Computed values

α-Al2O3, substitutional Co impurity at the Al site, charge -2, spin 1, about C3 symmetry, nucleus: Al with 6 O at 1.90 to 1.93 Å, 2.6 Å from the atom with the most spin by HSE06 (remark: the isotropic part lacks core polarization) -> isotropic ²⁷Al hyperfine coupling a -1.22 MHz, axial ²⁷Al hyperfine coupling b (A∥ = a + 2b) 0.99 MHz
AlN, B–Mg defect pair (B_{Al}–Mg_{Al}), charge 0, spin 1/2, about Cs symmetry, nucleus: Al with 4 N at 1.89 to 1.90 Å, 4.6 Å from the atom with the most spin, mean of 2 alike by HSE06 (remark: the isotropic part lacks core polarization) -> isotropic ²⁷Al hyperfine coupling a 3.54 MHz, axial ²⁷Al hyperfine coupling b (A∥ = a + 2b) 1.12 MHz